Calculated properties

Ag3Co3Al [R3m] was studied in PBEsol, where its volume equals 13.6 Å³/atom. Within PBEsol, MgSnAs2 [Cm] (remark: doubtful: it relaxed to a cell whose proportions differ from the given one's by over 8%) is found to have a volume of 27.6 Å³/atom.